First-principles data

1. ZrSnS2Se2 [C2/m], In substituting for Sn, 1 in 6: r2SCAN+D3(BJ) lattice constant a 13.44 Å, lattice constant b 3.739 Å, lattice constant c 6.597 Å, mean distance from the doped site to its 6 nearest neighbours 2.715 Å, change in volume per atom -1.158 %
2. NiRh4 [Immm], (001) face, 19.7 Å thick: DFT-r2SCAN surface energy 2.59 J/m²
3. KAuCl4 [P21/c], Mg substituting for Au (site 1 of 2), 1 in 4: BLYP net spin moment of the cell 1 μB, largest spin moment on one atom 0.443 μB
4. ScRuNiZn [F-43m], (110) surface, 8.6 Å film: DFT-r2SCAN work function 3.96 eV